Simulation summary

LAK with a full core hole on r²SCAN geometries run on amorphous InGaZnO4 (a-InGaZnO4), O atom (of a hydroxyl; neighbours Ga at 1.95 Å (which has 4 O), In at 2.31 Å (5 O), In at 2.37 Å (5 O); H at 0.983 Å; 0.98 Å from the defect) at interstitial H (charge +1; as a hydroxyl; nearest metals Ga at 2.4 Å, Ga at 2.6 Å, In at 2.7 Å, In at 2.8 Å and In at 2.8 Å), 1 eV broadening, energy scale calibrated to ZnO's measured peak (remark: not checked against measurements; a learned potential made the glass) finished: peak cross-section of the O K-edge absorption (1st of 2 peaks) = 1.32 Mb, peak cross-section of the O K-edge absorption (2nd of 2 peaks) = 0.40 Mb
r²SCAN with half a core hole run on a-In–Ga–Zn–O with cation ratio In:Ga:Zn = 1:2:1, O atom (neighbours Ga at 1.80 Å (which has 4 O), In at 2.05 Å (6 O), In at 2.26 Å (5 O)), defect-free, quenched sample 4, 1 eV broadening, energy scale calibrated to ZnO's measured peak (remark: not checked against measurements; a learned potential made the glass) finished: peak cross-section of the O K-edge absorption (1st of 2 peaks) = 0.89 Mb, peak cross-section of the O K-edge absorption (2nd of 2 peaks) = 1.18 Mb
r²SCAN with half a core hole run on a-In–Ga–Zn–O with cation ratio In:Ga:Zn = 2:1:1, O atom (neighbours Zn at 1.93 Å (which has 4 O), In at 2.09 Å (4 O), In at 2.29 Å (5 O), Zn at 2.42 Å (5 O); 2.71 Å from the defect) at an O vacancy (charge +2; the missing O was bonded to 2 In and 1 Ga; nearest metals In at 2.2 Å, Ga at 2.7 Å, Zn at 2.7 Å, In at 2.7 Å and Zn at 3.0 Å), 1 eV broadening, energy scale calibrated to ZnO's measured peak (remark: not checked against measurements; a learned potential made the glass) finished: peak cross-section of the O K-edge absorption (1st of 5 peaks) = 1.03 Mb, peak cross-section of the O K-edge absorption (2nd of 5 peaks) = 0.91 Mb, peak cross-section of the O K-edge absorption (3rd of 5 peaks) = 0.71 Mb, peak cross-section of the O K-edge absorption (4th of 5 peaks) = 0.61 Mb, peak cross-section of the O K-edge absorption (5th of 5 peaks) = 0.53 Mb
LAK with a full core hole on r²SCAN geometries run on a-In–Ga–Zn–O with cation ratio In:Ga:Zn = 4:2:3, O atom (neighbours Ga at 1.87 Å (which has 4 O), In at 2.13 Å (4 O), In at 2.16 Å (5 O); 2.76 Å from the defect) at an O vacancy (charge 0; the missing O was bonded to 1 In, 1 Ga and 2 Zn; nearest metals Ga at 1.7 Å, Zn at 1.9 Å, Zn at 2.0 Å, In at 2.9 Å and Ga at 3.2 Å), 1 eV broadening, energy scale calibrated to ZnO's measured peak (remark: not checked against measurements; a learned potential made the glass) finished: peak cross-section of the O K-edge absorption (1st of 3 peaks) = 0.87 Mb, peak cross-section of the O K-edge absorption (2nd of 3 peaks) = 0.61 Mb, peak cross-section of the O K-edge absorption (3rd of 3 peaks) = 0.79 Mb
r²SCAN with a full core hole run on a-In–Ga–Zn–O with cation ratio In:Ga:Zn = 1:3:6, O atom (neighbours Ga at 1.87 Å (which has 4 O), Zn at 1.94 Å (4 O), In at 2.12 Å (5 O)), defect-free, quenched sample 1, 1 eV broadening, energy scale calibrated to ZnO's measured peak (remark: not checked against measurements; a learned potential made the glass) finished: peak cross-section of the O K-edge absorption (1st of 4 peaks) = 0.95 Mb, peak cross-section of the O K-edge absorption (2nd of 4 peaks) = 0.65 Mb, peak cross-section of the O K-edge absorption (3rd of 4 peaks) = 0.52 Mb, peak cross-section of the O K-edge absorption (4th of 4 peaks) = 0.52 Mb
r²SCAN with a full core hole run on amorphous InZnO_x (In/Zn = 1/1), O atom (neighbours In at 2.08 Å (which has 5 O), In at 2.11 Å (5 O), In at 2.28 Å (6 O), In at 2.49 Å (6 O)), defect-free, quenched sample 1, 1 eV broadening, energy scale calibrated to ZnO's measured peak (remark: not checked against measurements; a learned potential made the glass) finished: peak cross-section of the O K-edge absorption (1st of 4 peaks) = 0.95 Mb, peak cross-section of the O K-edge absorption (2nd of 4 peaks) = 0.68 Mb, peak cross-section of the O K-edge absorption (3rd of 4 peaks) = 0.73 Mb, peak cross-section of the O K-edge absorption (4th of 4 peaks) = 0.71 Mb
r²SCAN with a full core hole run on amorphous In2O3 (a-In2O3), O atom (neighbours In at 2.02 Å (which has 5 O), In at 2.15 Å (6 O), In at 2.17 Å (5 O)), defect-free, quenched sample 2, 1 eV broadening, energy scale calibrated to ZnO's measured peak (remark: not checked against measurements; a learned potential made the glass) finished: peak cross-section of the O K-edge absorption (1st of 3 peaks) = 1.05 Mb, peak cross-section of the O K-edge absorption (2nd of 3 peaks) = 0.53 Mb, peak cross-section of the O K-edge absorption (3rd of 3 peaks) = 0.51 Mb
r²SCAN with half a core hole run on amorphous In-Ga-Zn oxide (In:Ga:Zn = 5:1:6), O atom (neighbours In at 2.05 Å (which has 5 O), In at 2.15 Å (5 O), In at 2.31 Å (6 O), In at 2.54 Å (6 O); 2.59 Å from the defect) at an O vacancy (charge +2; the missing O was bonded to 3 In and 1 Zn; nearest metals In at 2.4 Å, In at 2.5 Å, Zn at 2.7 Å, In at 2.9 Å and Zn at 3.1 Å), 1 eV broadening, energy scale calibrated to ZnO's measured peak (remark: not checked against measurements; a learned potential made the glass) finished: peak cross-section of the O K-edge absorption (1st of 3 peaks) = 0.87 Mb, peak cross-section of the O K-edge absorption (2nd of 3 peaks) = 0.85 Mb, peak cross-section of the O K-edge absorption (3rd of 3 peaks) = 0.88 Mb
r²SCAN with a full core hole run on a-In–Ga–Zn–O with cation ratio In:Ga:Zn = 2:1:2, O atom (neighbours Ga at 1.84 Å (which has 4 O), Ga at 1.90 Å (5 O), Zn at 1.96 Å (5 O)), defect-free, quenched sample 3, 1 eV broadening, energy scale calibrated to ZnO's measured peak (remark: not checked against measurements; a learned potential made the glass) finished: peak cross-section of the O K-edge absorption (1st of 3 peaks) = 1.36 Mb, peak cross-section of the O K-edge absorption (2nd of 3 peaks) = 0.96 Mb, peak cross-section of the O K-edge absorption (3rd of 3 peaks) = 0.45 Mb
r²SCAN with a full core hole run on amorphous InZnO_x (In/Zn = 1/3), O atom (of a hydroxyl; neighbours Zn at 2.03 Å (which has 4 O), Zn at 2.04 Å (4 O), Zn at 2.09 Å (4 O); H at 1.003 Å; 1.0 Å from the defect) at interstitial H (charge +1; as a hydroxyl; nearest metals Zn at 2.3 Å, Zn at 2.4 Å, Zn at 2.4 Å, Zn at 2.6 Å and Zn at 2.6 Å), 1 eV broadening, energy scale calibrated to ZnO's measured peak (remark: not checked against measurements; a learned potential made the glass) finished: peak cross-section of the O K-edge absorption (the only peak) = 1.42 Mb
LAK with a full core hole on r²SCAN geometries run on a-In–Ga–Zn–O with cation ratio In:Ga:Zn = 3:1:2, O atom (neighbours Ga at 1.90 Å (which has 5 O), Zn at 1.91 Å (5 O), In at 2.08 Å (5 O); 2.57 Å from the defect) at an O vacancy (charge +2; the missing O was bonded to 3 In and 1 Zn; nearest metals In at 2.4 Å, In at 2.5 Å, In at 2.6 Å, Zn at 2.8 Å and In at 3.5 Å), 1 eV broadening, energy scale calibrated to ZnO's measured peak (remark: not checked against measurements; a learned potential made the glass) finished: peak cross-section of the O K-edge absorption (1st of 3 peaks) = 1.14 Mb, peak cross-section of the O K-edge absorption (2nd of 3 peaks) = 0.59 Mb, peak cross-section of the O K-edge absorption (3rd of 3 peaks) = 0.47 Mb
r²SCAN with a full core hole run on a-In–Ga–Zn–O with cation ratio In:Ga:Zn = 1:1:2, O atom (of a hydroxyl; neighbours Zn at 1.92 Å (which has 4 O), Zn at 2.01 Å (4 O), In at 2.45 Å (6 O); H at 0.988 Å; 0.99 Å from the defect) at interstitial H (charge +1; as a hydroxyl; nearest metals Zn at 2.3 Å, Zn at 2.5 Å, Ga at 2.5 Å, In at 2.9 Å and Ga at 3.0 Å), 1 eV broadening, energy scale calibrated to ZnO's measured peak (remark: not checked against measurements; a learned potential made the glass) finished: peak cross-section of the O K-edge absorption (1st of 2 peaks) = 1.63 Mb, peak cross-section of the O K-edge absorption (2nd of 2 peaks) = 0.36 Mb
r²SCAN with a full core hole run on amorphous In-Ga-Zn oxide (In:Ga:Zn = 1:3:2), O atom (neighbours Ga at 1.82 Å (which has 4 O), Zn at 1.94 Å (4 O), Zn at 1.98 Å (4 O); 2.89 Å from the defect) at an O vacancy (charge +2; the missing O was bonded to 3 Ga; nearest metals Ga at 2.3 Å, Ga at 2.6 Å, Ga at 2.8 Å, Ga at 2.8 Å and Zn at 2.9 Å), 1 eV broadening, energy scale calibrated to ZnO's measured peak (remark: not checked against measurements; a learned potential made the glass) finished: peak cross-section of the O K-edge absorption (1st of 2 peaks) = 1.28 Mb, peak cross-section of the O K-edge absorption (2nd of 2 peaks) = 0.48 Mb
r²SCAN with a full core hole run on amorphous InGaO_x (In/Ga = 1/1), O atom (neighbours Ga at 1.83 Å (which has 5 O), In at 2.09 Å (6 O), In at 2.24 Å (6 O)), defect-free, quenched sample 4, 1 eV broadening, energy scale calibrated to ZnO's measured peak (remark: not checked against measurements; a learned potential made the glass) finished: peak cross-section of the O K-edge absorption (1st of 3 peaks) = 0.93 Mb, peak cross-section of the O K-edge absorption (2nd of 3 peaks) = 0.91 Mb, peak cross-section of the O K-edge absorption (3rd of 3 peaks) = 0.39 Mb